First-principles data

With hybrid DFT (HSE06), we obtain for the P_O defect in monoclinic hafnium dioxide in P2_1/c (threefold O site, charge +5, P relaxed off the site, like an interstitial beside a vacancy) a shortest P–Hf distance among the neighbors of P and of its initial site of 2.55 Å, a longitudinal spring constant between phosphorus and its nearest hafnium atom among the neighbors of its relaxed and initial positions of 10.8 eV/Å², an interatomic distance between P and the 4th nearest of the oxygen atoms neighboring it or its starting position of 2.68 Å, a P–O stretching force constant for the 4th nearest O among the neighbors of P and of its initial site of -0.4 eV/Å², a 2nd shortest P–Hf distance, counting neighbors of P and of its unrelaxed position of 2.78 Å and a P–Hf stretching force constant for the 2nd nearest Hf atom among the neighbors of P and of its initial site of 6.1 eV/Å².